DFT results

When LaCu2In4 in Pnma is calculated with r2SCAN, the ΔH_f is -0.34 eV per atom.
When calcium bromide chloride (CaBrCl) in P2₁/m, #11 is calculated with r²SCAN+rVV10, the ΔH_f is -2.54 eV per atom.
When Ba₂Mg₆In₃ in P6̄2m, #189 is calculated with r2SCAN, the ΔH_f is -0.25 eV per atom.
We ran r²SCAN+rVV10 on AlTeBr in P2₁/c, #14 and found that its ΔH_f is -0.86 eV per atom.
We ran r2SCAN on Zr₂Rh₄Pd₂B in I4/mmm, #139 and found that its ΔH_f is -0.85 eV per atom.
When TlBiVI₆ in P312, #149 is calculated with r²SCAN+U+rVV10, the ΔH_f is -0.61 eV per atom.
We ran r2SCAN on LaScGa₃ in Cmcm, #63 and found that its ΔH_f is -0.73 eV per atom.
When Ta2CoIrGe2 in Pm is calculated with r2SCAN, the ΔH_f is -0.56 eV per atom.
We ran r2SCAN on Zr₈Fe₂Zn in C2/m, #12 and found that its ΔH_f is 0.01 eV per atom.
When Sr₄GeP₄ in P4₂/nmc, #137 is calculated with r²SCAN+rVV10, the ΔH_f is -1.13 eV per atom.
We ran r2SCAN on NbPd₉Sn₂ in P4/mmm, #123 and found that its ΔH_f is -0.47 eV per atom.
We ran r2SCAN on Ca₅Ag₄Ge in P4/mmm, #123 and found that its ΔH_f is -0.35 eV per atom.
We ran r²SCAN+rVV10 on RbBiHg₂Br₈ in P1̄, #2 and found that its ΔH_f is -0.85 eV per atom.
We ran r2SCAN on Ti₃NbMn in C2/m, #12 and found that its ΔH_f is -0.01 eV per atom.
When TiMnFeSb in F4̄3m, #216 is calculated with r2SCAN, the ΔH_f is -0.13 eV per atom.
We ran r2SCAN on YNbB₄ in Immm, #71 and found that its ΔH_f is -0.73 eV per atom.
When DyZnAl in P6₃/mmc, #194 is calculated with r2SCAN, the ΔH_f is -0.51 eV per atom.
When CaCu₄P₂ in R3̄m, #166 is calculated with r2SCAN, the ΔH_f is -0.48 eV per atom.
When VCoIrZn in F4̄3m, #216 is calculated with r2SCAN, the ΔH_f is -0.35 eV per atom.
When NH₂TeF₅ in P2₁, #4 is calculated with r²SCAN+rVV10, the ΔH_f is -1.54 eV per atom.
When vanadium sesquioxide (V₂O₃) in P1̄, #2 is calculated with r²SCAN+U, the ΔH_f is -2.45 eV per atom. As measured, V2O3 (rhombohedral, R-3c) has a formation enthalpy of -1219.6 kJ/mol, or -2.5281 eV/atom (298 K).
We ran r2SCAN on Sc6As2Te3S in C2/m and found that its ΔH_f is -1.57 eV per atom.
When Rb₃(SeO₄)₂ in C2, #5 is calculated with r2SCAN, the ΔH_f is -1.28 eV per atom.
When CrNiAs in Pnma, #62 is calculated with r2SCAN, the ΔH_f is -0.34 eV per atom.
We ran r2SCAN on KZnBr₃·2H₂O in P2₁/c, #14 and found that its ΔH_f is -1.24 eV per atom.
We ran r²SCAN+rVV10 on Rb₃Cr₂PuSe₆ in C2/m, #12 and found that its ΔH_f is -1.30 eV per atom.
When Ta₆FeRu₅ in Immm, #71 is calculated with r2SCAN, the ΔH_f is -0.33 eV per atom.
We ran r2SCAN on Pt₂ZrGa in Cmcm, #63 and found that its ΔH_f is -1.05 eV per atom.
When YbAuZn in Pnma, #62 is calculated with r2SCAN, the ΔH_f is -0.72 eV per atom.
When Fr2WF6 in I4/mmm is calculated with r²SCAN+U, the ΔH_f is -2.94 eV per atom.
We ran r2SCAN on CaIrGe in P21/c and found that its ΔH_f is -0.70 eV per atom.
When Zr₄SnC₂Te in P6̄m2, #187 is calculated with r2SCAN, the ΔH_f is -0.94 eV per atom.